Simulation summary

At the DD-PBE0 on HSE06 geometries level, the complex formed by F in an interstitial position and a substitutional Mn impurity at the Ga site in gallium(III) nitride (charge -1, spin 2, about Cs symmetry, nucleus: Ga with 4 N at 1.96 to 2.01 Å and 1 F at 2.04 Å, 3.15 Å from the atom with the most spin, mean of 2 alike) (remark: the isotropic part lacks core polarization) shows an isotropic ⁶⁹Ga hyperfine coupling a of 5.38 MHz and an axial ⁶⁹Ga hyperfine coupling b (A∥ = a + 2b) of 0.96 MHz. At the r2SCAN on HSE06 geometries level, the complex formed by a substitutional Ca impurity at the Ga site and a substitutional Al impurity at the Ga site in monoclinic gallia (charge +1, spin 1, on the Ga site with 6 O at a mean 2.00 Å and the Ga site with 6 O at a mean 2.00 Å, about C1 symmetry, nucleus: Ga with 4 O at 1.80 to 1.92 Å, 3.86 Å from the atom with the most spin) (remark: the isotropic part lacks core polarization; in a test radical the isotropic part was over 25% off the all-electron value) shows an isotropic ⁶⁹Ga hyperfine coupling a of -36.9 MHz and an axial ⁶⁹Ga hyperfine coupling b (A∥ = a + 2b) of 0.81 MHz.